First-principles data

Within rVV10, Nb-site Sn in NbVO5 (C2/m) (1 of 6 replaced) is found to have a substitution energy of 6.1 eV. Within MS1, Ag-site Au (3-fold site) in Ag3SiF7 (Cm) (1 of 9 replaced) (remark: doubtful: it includes the strain energy of another functional's geometry) is found to have a substitution energy of 1.3 eV. Within DFT-r2SCAN, Ca substituting for In in L12 Pt3In (Pm-3m) (1 in 8) (remark: doubtful) is found to have a substitution energy of -0.8 eV. Within DFT-r2SCAN, Ir-site Sn in Ca2IrCuN (P4/mmm) (1 of 6 replaced) is found to have a substitution energy of 2.0 eV.